At the DFT-HSE06 level, an interstitial silicon atom (Si_i) in AsGeSe (Pnna) (remark: the guest may have taken a host atom's site) shows a shortest Si–Ge bond length, q = 0 of 2.36 angstrom.

According to r²SCAN + defect scattering theory, antisite aluminum on the titanium sublattice (Al_Ti) in Al2Ti (Cmmm) (with the a axis shorter than b) (remark: not checked against measurements) has an orientationally averaged specific residual resistivity (dilute limit) of 38.4 μΩ cm per at.%, a specific residual resistivity along the a axis (dilute limit) of 27.5 μΩ cm per at.%, a b-axis residual resistivity per atomic percent in the dilute limit of 40.9 μΩ cm per at.% and a residual resistivity increase per at.% of defects along [001], dilute limit of 46.7 μΩ cm per at.%.

At the ωB97M-V//ωB97X-D3(BJ) level, the gas-phase dissociation Al(NEt2) → Al + NEt2 (remark: not checked against measurements) shows a bond dissociation energy at 0 K of 3.74 eV.

According to r²SCAN on r²SCAN+rVV10 geometries, intact adsorbed MeOH on bare NiAl(110) (coverage 1.08 per nm²) has an electron work function (EWF) with adsorbate of 3.81 eV.

At the PBEsol on r²SCAN geometries level, the model's 7 Hf atoms bonded to six O in the amorphous HfO2 in a stack of amorphous HfO2 film between (111)-oriented platinum electrodes (remark: atoms' shifts narrowly missed their lab check; one small model of the interface; the stack has a lower, rebuilt form; the shift's zero is unsure by a few tenths of an eV; the frozen core made Hf's shifts 21% too large in test molecules) shows an average initial-state Hf 4f binding energy minus the mean value in the amorphous HfO2 layer 3–5.5 Å from the metal of -0.23 eV, a lowest Hf 4f binding energy shift in the initial-state approximation, relative to the average binding energy in amorphous HfO2 at 3–5.5 Å from the metal of -0.64 eV and a highest hafnium 4f core-level binding-energy shift (initial state) from the average over the amorphous HfO2 region 3 to 5.5 Å from the metal of 0.15 eV.

According to r²SCAN-D4//ωB97X-D3(BJ), gaseous ZnMe2(NMe3) (name: dimethyl(trimethylamine)zinc) (remark: not checked against measurements) has a vertical IP of 8.14 eV and an adiabatic ionization energy of 7.25 eV.

According to rev-vdW-DF2, CNC(CH3)NC adsorbed on Ru(0001) (remark: this method missed its lab check) has a formation energy taking CH4(g), NH3(g) and H2(g) as reference states of 4.58 eV.

At the rev-vdW-DF2//r²SCAN+rVV10 level, the reaction SiH(NMe2)3 → Si(NMe2)3* + H* (SiH(NMe2)3 = tris(dimethylamino)silane) at a full inhibitor layer of aniline (bound by aniline → C6H6N* + ½ H2; 2.0 per nm²), less one molecule per cell, on clean W(110) (1.48 nm² cell) (remark: not checked against measurements) shows a reaction energy from the separated reactants to the adsorbed products of -2.47 eV.

At the r²SCAN on r²SCAN+rVV10 geometries level, a C atom (bonded to 3 H and N; one of 8 alike) of intact adsorbed Zr(NMe2)4 on bare CoSi2(111), ending in a Si-Co-Si trilayer (coverage 0.91 per nm²) shows a net Bader charge of the carbon atom in the ground state of 0.31 e, a Bader charge on core-ionised C, counting the hole's positive charge of -0.81 e, a Bader electron gain ΔN of the adsorbate in response to core ionization (overestimates the transferred charge) of 0.52 and a peak-to-peak variation of the initial-state carbon 1s shift among like atoms of 0.22 eV.

At the ωB97X-D3(BJ) level, gaseous SiF3(NH3)⁻ (singlet, in loosely held pieces, anion of: amminetrifluorosilicon) shows a stockholder (Hirshfeld) charge on Si of -0.03 e and a Hirshfeld (stockholder) charge of each F atom of -0.30 e.

At the DLPNO-CCSD(T)/CBS//B3LYP-D4 plus ωB97M-V/SMD solvation with no outer waters level, [In(H2O)6]³⁺(aq) + C4H5NO4²⁻(aq) ⇌ [In(C4H5NO4)(H2O)4]⁺(aq) + 2 H2O (ligand, in any protonation state: iminodiacetate) (remark: the same calculation in ωB97M-V/SMD missed its lab check; the method's mean absolute error on like measurements is 9.5 log units) shows a binding constant expressed as log10 K at 25 °C of 30.9.

At the optB88-vdW level, pyrrole adsorbed on bare C54-TiSi2(001) (coverage 0.64 per nm², intact) (remark: the thin slab distorts; the surface is metastable, as it has a lower form) shows a shortest interfacial N-Ti bond, adsorbate N to substrate Ti of 2.25 angstrom.